{"compound": "GaSc₈C₄", "space_group": "I4/m", "method": "r²SCAN", "magnetisation [T]": 0.095, "spin polarisation at Fermi level [%]": 58}
{"compound": "Ba2Au7Ga2", "space_group": "C2/m", "method": "r²SCAN", "electrons per atom (filled shells, Ga 4p)": 2.6, "band centre from the Fermi level (filled shells, Ga 4p) [eV]": -3.46}
{"compound": "Na4AgBr5", "space_group": "Immm", "method": "r²SCAN+rVV10", "elastic constant (C44) [GPa]": 10.2, "elastic constant (C55) [GPa]": 19.8, "elastic constant (C66) [GPa]": 10.5}
{"compound": "Ba4Ga3Si", "space_group": "Pmm2", "method": "r²SCAN", "shear modulus [GPa]": 15.4, "Young's modulus [GPa]": 38.4, "Poisson ratio": 0.24, "density [g/cm³]": 4.69, "hydrostatic bulk modulus [GPa]": 23.7, "universal anisotropy index": 0.91}